Calculated properties

interstitial H near the interface of SiO2 on Si(110), 1.3 Å into the amorphous SiO2 from interface 1, bonded to 2 Si at charge +1, bonded to 1 Si at charge -1 / TASK (remark: one site in one model; shallow levels aren't counted; its rebonding leaves an atom further out short of a bond; its depth differs with its charge) / ground-state charge state in the p-type limit (E$_{F}$ at the Si VBM) 1 e / most stable charge state for a Fermi level at the Si conduction-band edge -1 e
an O vacancy with added N near the interface of La-doped HfO2/SiO2 on Si(001), 0.2 Å into the amorphous HfO2 from interface 2, the first interface of SiO2 with HfO2 / HISS (remark: one site in one model; shallow levels aren't counted) / ground-state charge state in the p-type limit (E$_{F}$ at the Si VBM) 0.00 e / most stable charge state for a Fermi level at the Si conduction-band edge -1 e